First-principles data

At the optB88-vdW//rev-vdW-DF2 level, the reaction SiH₃Cl* → SiH₂Cl* + H* on Si-terminated IrSi(011) (axes b < a < c) precovered with 7.6 Si per nm² (1.57 nm² cell) (remark: not checked against measurements) shows a reaction energy at infinite separation of the adsorbed species of -0.94 eV.
According to HSE06-D3(BJ)//r2SCAN+rVV10, the etch step *OH + *OH → *O + H2O(g) (H2O forming from OH and a neighbouring OH; once the site has reacted with 2 HCl) on clean TiO₂-terminated (001) surface of tetragonal SrTiO₃ (1.21 nm² cell) (remark: not checked against measurements; the initial surface may have a lower form) has a reaction energy to the separated products of 1.99 eV and a surface reaction energy before product desorption of 0.77 eV.
At the RPBE//rev-vdW-DF2 level, CH₂* dissociating to CH* + H* on Al/Cu-terminated η2-CuAl(001) (b < c < a) (remark: not checked against measurements) shows a reaction energy at infinite separation of the adsorbed species of 0.56 eV.
According to r2SCAN+rVV10//rev-vdW-DF2, the formation of 2 NH₂* from N₂H₄* on Ir(111) at a precoverage of 2.9 CH₂CHCH₂ nm⁻² (1.03 nm² cell) (remark: not checked against measurements) has a reaction energy at infinite separation of the adsorbed species of -1.43 eV.
At the r2SCAN on r2SCAN+rVV10 geometries level, the reaction Si-OH + CH3OH → Si-OCH3 + H2O of one molecule with one Si-OH bond in amorphous SiO2 with one OH group to six Si (modelled as Si36O75H6) (at one 1.61 Å bond picked as typical, with the attacked Si bonded to 4 O, and the leaving O to 1 H and 1 Si at an angle of 122° to the bond) (remark: the same calculation in r2SCAN+rVV10 missed its lab check on reaction energies; the glass is a bond-switching model) shows a net reaction energy (zero at infinitely separated molecule and glass, byproduct evolved as free gas, exothermic negative) of 0.24 eV.
According to rev-vdW-DF2//r2SCAN+rVV10, the etch step *OH + *OH → *O + H2O(g) (H2O forming from OH and a neighbouring OH; once the site has reacted with 2 HCl) on bare monoclinic ZrO2(-111) (1.33 nm² cell) (remark: not checked against measurements; other bonds change too; the initial surface may have a lower form) has a ΔE to separated products, best site found of 1.17 eV.
According to RPBE//rev-vdW-DF2, the reaction Cu(cyclo[CCHCHCHCH])(P(CH3)3)* → Cu(P(CH3)3)* + cyclo[CCHCHCHCH]* on Al-terminated θ-CuAl2(001) (remark: this method puts whole depositions too far uphill) has a reaction energy at infinite separation of the adsorbed species of -0.88 eV.
According to rev-vdW-DF2, AlHCl* → AlH* + Cl* on the Al-terminated Ni₂Al₃(101̄1) surface (remark: this method puts whole depositions too far uphill) has a reaction energy at infinite separation of the adsorbed species of -0.32 eV.
At the optB88-vdW//rev-vdW-DF2 level, the reaction N2H4* → NH2NH* + H* on Rh(100) (remark: not checked against measurements) shows a reaction energy at infinite separation of the adsorbed species of -0.36 eV.
According to RPBE//rev-vdW-DF2, the reaction HfCpCl2* → HfCl2* + (Cp)* on Si-terminated HfSi(210) (axes b < c < a) (remark: this method puts whole depositions too far uphill) has a reaction energy at infinite separation of the adsorbed species of 0.93 eV.
At the rev-vdW-DF2//r2SCAN+rVV10 level, the ligand transfer F* + HBr → Br* + HF, which hands Br to a top Al atom (originally bonded to 5 F) on five-coordinate site of α-AlF₃(011̄2) (1.92 nm² cell) (remark: not checked against measurements; the ligand ends on another atom) shows an energy of the separated products relative to the most strongly bound state found of 1.44 eV.
At the optB88-vdW//rev-vdW-DF2 level, the reaction Zr(CH3)2Cp2* → Zr(cyclo[CCHCHCHCH])(CH3)2(Cp)* + H* on Al-terminated D023-ZrAl3(110) (remark: this method puts whole depositions too far uphill) shows a reaction energy at infinite separation of the adsorbed species of -0.39 eV.
According to rev-vdW-DF2, cyclo[CCCHCHCHCH]* + * → cyclo[CCCCHCHCH]* + H* on Si/Ti-terminated TiSi₂(131) in the C54 structure, Miller indices referred to axes with a < b < c (remark: not checked against measurements) has a reaction energy at infinite separation of the adsorbed species of 0.73 eV.
At the RPBE//rev-vdW-DF2 level, the reaction Al(C2H5)2(acac)* → Al(C2H5)(acac)* + C2H5* on Al/Ru-terminated RuAl(110) (acac: acetylacetonate) (remark: this method puts whole depositions too far uphill) shows a reaction energy at infinite separation of the adsorbed species of -0.22 eV.
According to r2SCAN on r2SCAN+rVV10 geometries, the reaction W-O + HF → W-F + H-O of one molecule with one W-O bond in amorphous WO3 (at one 1.93 Å bond picked as typical, with the attacked W bonded to 6 O, and the leaving O to 2 W at an angle of 109° to the bond) (remark: the same calculation in r2SCAN+rVV10 missed its lab check on reaction energies; a learned potential made the glass; its cells are open ones, with large voids; the search is unsure in glasses with a metal; the attacked bond doesn't fully break) has an E(product) − E(empty glass) − E(free molecule) of -0.20 eV.
According to r2SCAN+rVV10//rev-vdW-DF2, the SiH₂Cl–Cl bond-breaking step SiH₂Cl₂* → SiH₂Cl* + Cl* on Si-terminated t-WSi₂(112) with 4.8 CH₃ nm⁻² preadsorbed (1.24 nm² cell) (remark: not checked against measurements; the surface itself rearranges; the layer rearranges into a higher form than its reference, and a lower one may exist) has a reaction energy at infinite separation of the adsorbed species of 0.48 eV.
At the HSE06-D3(BJ)//r2SCAN+rVV10 level, the reaction In-O-H* + TiCl4 → In-O-TiCl3* + HCl (next cycle's ligand exchange; following O-H* + InMe3 → O-InMe2* + CH4 and then O-InMe2* + H2O → O-InMe(OH)* + CH4 and then O-InMe(OH)* + H2O → O-In(OH)2* + CH4; the grafted In is bonded to one O and one OH of the surface) on α-cristobalite SiO2(101) with 4.9 single silanols per nm² (1.63 nm² cell) (remark: not checked against measurements; other bonds change too; the starting surface has a lower form) shows an overall reaction energy ΔE (isolated reactants → isolated products) of -0.56 eV, a ΔE_rxn from separated reactants to products still adsorbed on the surface of -0.91 eV and an energy required to desorb the gaseous product of 0.35 eV.
At the RPBE//r2SCAN+rVV10 level, the reaction Co(CO)3(NO) → Co(CO)2(NO)* + CO (neutral ligand's displacement) on hydroxylated monoclinic-phase HfO₂ (1̄11), OH site density 2.3 per nm² terminal plus 2.3 per nm² bridging (1.31 nm² cell) (remark: not checked against measurements) shows a reaction energy ΔE, separated reactants → separated products of 1.36 eV, a reaction energy to the adsorbed product state, referenced to the separated reactants, before desorption of 1.66 eV and a ΔE_des of the gaseous product of -0.30 eV.
According to RPBE//rev-vdW-DF2, the reaction Mo(NH3)(CO)5* → Mo(CO)5* + NH3* on Mo/N-terminated β-Mo2N(001) (remark: this method puts whole depositions too far uphill; the program warned about an electronic state) has a reaction energy at infinite separation of the adsorbed species of -0.91 eV.
At the rev-vdW-DF2 level, the elementary step TiI₄* + SiI₃* → TiI₃* + SiI₄* on Si/Ti-terminated Ti₅Si₃(0001) (remark: this method puts whole depositions too far uphill; the program warned about an electronic state) shows a reaction energy at infinite separation of the adsorbed species of 1.35 eV.
According to rev-vdW-DF2, the surface reaction Ta(CH₃O)(NH₂)(ads) + H(ads) → Ta(NH₂)(ads) + CH₃OH(ads) on N-terminated ε-TaN(101̄1) (remark: this method puts whole depositions too far uphill) has a reaction energy at infinite separation of the adsorbed species of 1.98 eV.
At the rev-vdW-DF2 level, CH₃C(CH₂)N* → CH₂C(CH₂)N* + H* on the Al-terminated NiAl(100) surface (remark: not checked against measurements) shows a reaction energy at infinite separation of the adsorbed species of -0.96 eV.
According to RPBE//r2SCAN+rVV10, the reaction Et* + H* → C2H6 (ligand's removal by adsorbed hydrogen; following C2H6 → Et* + H*) on bare Al(111) (1.10 nm² cell) (remark: not checked against measurements) has a reaction energy to the separated products of -1.24 eV, a ΔE_rxn (adsorbed products, before desorption) of -1.16 eV and a ΔE_des of the gaseous product of -0.07 eV.
According to RPBE//r2SCAN+rVV10, the etch step (*Ge)GeCl3 + *Ge-Cl → *Ge + *Ge + GeCl4(g) (GeCl4 leaving, with a neighbour's Cl; once the site has reacted with 2 Cl2) on Si₀.₅Ge₀.₅(100)(2×1) with one Cl per dimer atom (at a site where one Ge atom starts bonded to Cl at 2.17, Cl at 2.17, Cl at 2.18, Ge at 2.57 Å, 1.22 nm² cell) (remark: not checked against measurements; includes the strain of a crowded layer; one random arrangement of the alloy) has a surface reaction energy before product desorption of -2.50 eV.
According to r2SCAN+rVV10//rev-vdW-DF2, the reaction CH2CHCH* → CHCHCH* + H* on Pt(111) (remark: not checked against measurements) has a reaction energy at infinite separation of the adsorbed species of -0.01 eV.
According to r2SCAN+rVV10//rev-vdW-DF2, the reaction Ru(CH3NC(CH3)NCH2)(Me-amd)* → Ru(Me-amd)* + CH3NC(CH3)NCH2* on Ru(10-15) (Me-amd: N,N'-dimethylacetamidinate) (remark: this method puts whole depositions too far uphill) has a reaction energy at infinite separation of the adsorbed species of -0.38 eV.
At the PBE0-D3(BJ) on r2SCAN+rVV10 geometries level, the reaction Si-O + HBr → Si-Br + H-O of one molecule with one Si-O bond in MgSiO₃ glass (at one 1.66 Å bond picked for a low transition state and for a low product, with the attacked Si bonded to 4 O, and the leaving O to 1 Si and 2 Mg at angles of 93° and 115° to the bond) (remark: the same calculation in r2SCAN+rVV10 missed its lab check on reaction energies; a learned potential made the glass; other bonds change too; the search is unsure in glasses with a metal; the molecule splits at another bond first; the attacked bond doesn't fully break; counted from a lower form of the glass) shows an E(product) − E(empty glass) − E(free molecule) of 0.31 eV.